Simulation summary

When a-Ga-Zn-O (Ga:Zn = 1:1) containing an H_i defect is calculated with HSE06 (remark: a learned potential made the glass; not checked against measurements; in r2SCAN it would probably ionise first at some sites), the spread (1σ) over sites in the smallest single-hop diffusion barrier of H among the cations, charge state -1 is 0.43 eV.
When gaseous Fe(CO)2 (name: dicarbonyliron) is calculated with ωB97M-V//ωB97X-D3(BJ) (remark: a ground state's spin is unsure; spin-contaminated), the C 2p character of the excess-electron orbital in the relaxed anion is 64 %, the O 2p character of the excess-electron orbital in the relaxed anion is 22 %, the residual weight of the relaxed anion's extra-electron orbital after projecting out the occupied free-atom shells is 14 % and the rms radius of the added electron's orbital at the anion equilibrium geometry is 2.4 Å.
We ran r2SCAN+rVV10 on rescaled rev-vdW-DF2 geometries on Sn substituting for one Si atom at a depth of 1.4 Å in Si-terminated RhSi(011) (MnP structure) (indexed with b < a < c, Sn off-site after relaxation) (remark: the same calculation in rev-vdW-DF2 missed its lab check on pure metals) and found that its ΔE_sub for host + α-Sn(s) → Sn-substituted host + Si(s) is 1.41 eV and its segregation energy relative to the equivalent site 4.2 Å below the surface (negative if this site is favored) is -0.24 eV.
When an O atom (neighbours Zn at 2.00 Å (which has 4 O), In at 2.17 Å (6 O), In at 2.17 Å (5 O), In at 2.20 Å (5 O); 2.75 Å from the defect) at an O vacancy (charge +2; the missing O was bonded to 3 In and 1 Zn; nearest metals In at 2.3 Å, In at 2.3 Å, Zn at 2.6 Å, In at 2.6 Å and In at 3.7 Å) in amorphous In-Ga-Zn oxide (In:Ga:Zn = 5:1:3) (1 eV broadening, energy scale calibrated to ZnO's measured peak) is calculated with LAK with a full core hole on r2SCAN geometries (remark: not checked against measurements; a learned potential made the glass), the oxygen K-edge photoabsorption cross section at peak 1 of 4 is 0.66 Mb, the X-ray absorption cross-section σ at the 2nd of 4 O K-edge peaks is 0.64 Mb, the O K-edge NEXAFS cross section at the 3rd of 4 maxima is 0.81 Mb and the O K-edge XAS peak cross-section (peak 4 of 4) is 0.55 Mb.
We ran ωB97M-V without VV10//ωB97X-D3(BJ) on gaseous BMe2Br (name: bromodimethylborane) (remark: not checked against measurements) and found that its mean static electronic polarizability ⟨α⟩ is 9.23 Å3.
When Si-doped GaAs (F-43m, 6.9×10²⁰ cm⁻³, 3.12% of Ga sites substituted) (neutral dopants in a periodic supercell, undoped r2SCAN lattice parameters) is calculated with r2SCAN (remark: rough, as the carriers share unlike valleys), the mean stress-free linear lattice strain is 0.107 % and the linear lattice strain per unit dopant concentration is 1.55 Å3.
When SiCl4 on pristine WC(0001) with an outermost W layer (coverage 1.14 per nm², reacted: split into SiCl2 (on W) and 2 × Cl (on W), 2 Si-Cl bonds opened) is calculated with r2SCAN+rVV10 (remark: this method missed its lab check; other products may be lower), the E_ads for reactive adsorption from the gas phase (negative if exothermic) is -4.50 eV.
When an ordered monolayer of the sulfonic acid C4H10O3S (R-SO3H → RSO3* + H*, R = butyl, H* on a surface anion) on bare (001)-oriented monoclinic WO3 surface (coverage 3.69 molecules nm⁻², 2 per surface cell) is calculated with rev-vdW-DF2 (remark: this kind of calculation missed its lab check; protons moved, so the layer isn't quite the equation's product), the film thickness from the topmost atom of the uncoated substrate to the topmost atom of the monolayer, ignoring hydrogen is 4.8 Å.